{"formula": "WMoIrAg", "case": "(001) film, about 10 Å thick (on the ordered crystal's own axes), with Nb for the outermost Mo", "xc": "PBEsol+DMFT", "calculated energy gap [eV]": 0.0}
{"formula": "triclinic NbSe2IBr", "sg": "#2", "xc": "DFT-LDA", "calculated energy gap [eV]": 0.8}
{"formula": "(10-11)-oriented rhombohedral Mg2Rh3Ge2 surface", "sg": "#166", "case": "7.2 Å thick layer", "xc": "DFT (PBEsol)", "calculated energy gap [eV]": 0.0}
{"formula": "Mg2CdS2Se", "sg": "Cmc21", "case": "(010) surface, 10.7 Å film", "xc": "HISS", "calculated energy gap [eV]": 3.8}
{"formula": "ScTi3", "case": "(001) film, ~9 Å thick ({0001} of the parent hexagonal lattice), outermost Sc replaced by Y", "xc": "DFT (r2SCAN)", "calculated energy gap [eV]": 0.0}
{"formula": "(010)-oriented monoclinic BaAuSbTe3 surface", "sg": "#11", "case": "4.4 Å thick layer", "xc": "hybrid DFT (HSE06)", "calculated energy gap [eV]": 1.4}
{"formula": "(100)-oriented tetragonal TaMo surface", "sg": "#129", "case": "9.6 Å thick layer", "xc": "r2SCAN+SOC", "calculated energy gap [eV]": 0.0}
{"formula": "TaPd9InGa", "sg": "I4/mmm", "xc": "BEEF-vdW", "calculated energy gap [eV]": 0.0}
{"formula": "(110)-oriented tetragonal SrCa2Al surface", "sg": "#99", "case": "8.2 Å thick layer", "xc": "hybrid DFT (HSE06)", "calculated energy gap [eV]": 0.0}
{"formula": "(100)-oriented Ruddlesden-Popper barium orthostannate surface", "case": "10.4 Å thick layer", "xc": "HSE12", "calculated energy gap [eV]": 3.8}
{"formula": "Pt2Ni3Al5", "sg": "P2/m", "xc": "mBEEF", "calculated energy gap [eV]": 0.0}
{"formula": "(100)-oriented tetragonal Co3Si surface", "sg": "#139", "case": "5.3 Å thick layer", "xc": "DFT (PBEsol)", "calculated energy gap [eV]": 0.0, "measured": "bulk Co3Si (phase not stated): band gap 0 eV (metallic, no gap)"}
{"formula": "Hf2VS3Se3", "sg": "Cm", "case": "sheet, 2 layers", "xc": "HSE12s", "calculated energy gap [eV]": 0.0}
{"formula": "(100)-oriented tetragonal Zr2PdAl2 surface", "sg": "#127", "case": "19.4 Å thick layer", "xc": "DFT-LDA", "calculated energy gap [eV]": 0.0}
{"formula": "K2CdPbO4", "sg": "P2/m", "xc": "hybrid DFT (HSE06)", "calculated energy gap [eV]": 2.1}
{"formula": "(110)-oriented tetragonal Mg4Sc5Al surface", "sg": "#123", "case": "5.0 Å thick layer", "xc": "DFT (r2SCAN)", "calculated energy gap [eV]": 0.0}